DFT results

(010) NiP surface [Pbca], thickness t = 6.9 Å; PBEsol; mean distance to the nearest neighbour 2.192 Å; distance between the film's outermost nuclei 5.114 Å; shortest distance between two atoms 2.171 Å
CaAlAs [P3m1], (11-20) surface, 4.0 Å film; PBEsol; mean distance to the nearest neighbour 2.600 Å; distance between the film's outermost nuclei 2.002 Å; shortest distance between two atoms 2.464 Å